Formula; Space group; Method; Heat of formation [eV per atom]; experiment
CuSO4; F-43m; SevenNet-0 (machine-learned potential); -0.97; CuSO4 (chalcocyanite, Pnma): formation enthalpy -184.36 kcal/mol